[HSE] wurtzite AlN (space group P6_3mc), pair made of S substituting for N and Zn substituting for Al, charge +1, spin 1/2, about Cs symmetry, nucleus: N with 3 Al at 1.85 to 1.89 Å and 1 Zn at 1.91 Å, 3.36 Å from the atom with the most spin, mean of 2 alike: isotropic hyperfine parameter A_iso of ¹⁴N = 1.10 MHz, axial part b of the ¹⁴N hyperfine interaction (A∥ = a_iso + 2b) = 2.81 MHz, C_Q(¹⁴N) = 1.10 MHz, electric field gradient asymmetry parameter = 0.56, Voronoi atomic spin population ρ = 0.051 electrons, integrated s spin density inside the atomic PAW sphere = 0.001 electrons